## NbIr8 in I4/mmm, (110) surface, 5.8 Å film
DFT-LDA results
density of states within about 0.2 eV of the Fermi level: 1.210 states/eV per atom

## (1 1 0)-oriented ZrRuSb surface in F-43m, No. 216, 15.5 Å film
r²SCAN+SOC results
density of states within about 0.2 eV of the Fermi level: 1.031 states/eV per atom

## (10-10)-oriented YCuIn surface in P-62m, No. 189, 6.4 Å film
DFT-LDA results
density of states within about 0.2 eV of the Fermi level: 1.054 states/eV per atom

## Cd2OSe in Cmc2_1, No. 36
DFT-LDA results
density of states within about 0.2 eV of the Fermi level: 0.070 states/eV per atom